Simulation summary

We ran r²SCAN on trigonal Na7Gd3O6(O2)2 (space group P-3m1, no. 164) and found that its density is 4.92 g/cm3 and its cohesion energy is 4.62 eV/atom.

When monoclinic Fe2O(PO4) (space group C2/c, no. 15) is calculated with r2SCAN+U, the largest altermagnetic band splitting is 0.55 eV, the mean altermagnetic spin-splitting energy ⟨ΔE⟩ is 0.192 eV and the E(lowest non-altermagnetic order) − E(lowest altermagnetic order) is 27.6 meV per magnetic atom.

When orthorhombic Zn3Se3·8H2O (space group Imm2, no. 44) is calculated with r2SCAN+rVV10, the density is 2.70 g/cm3, the formation energy ΔE_cp relative to the most competing phases is 27 meV/atom and the cohesion energy is 3.44 eV/atom.

We ran r2SCAN+rVV10 on tetragonal BiPdO2Cl (space group P4mm, no. 99) and found that its average volume per atom is 19 Å^3/atom.